Computed values

1. bare (100)-oriented copper surface, surface Cu atom (bonded to 8 Cu, and to Cl and Zr of the adsorbate; 0.1 Å above the adsorbate-free surface's top heavy atom; one of 4 alike) beside intact adsorbed ZrCl4, adsorption density 0.99 nm⁻²: r²SCAN on r²SCAN+rVV10 geometries Bader charge on Cu in the ground state 0.14 e, Q_Bader of Cu (final state, incl. core-hole charge) 0.63 e
2. pristine Cu2O (111) facet, surface Cu atom (bonded to O, and to Br of the adsorbate; 0.6 Å below the adsorbate-free surface's top heavy atom) beside reacted HBr (split into Br (on Cu) and H (on O)), adsorption density 0.81 nm⁻²: r²SCAN on r²SCAN+rVV10 geometries (remark: another termination may be more stable; the surface is metastable, as it has a lower form; includes a rearrangement of the slab; other products may be lower) Bader charge on Cu in the ground state 0.44 e, Q_Bader of Cu (final state, incl. core-hole charge) 1.00 e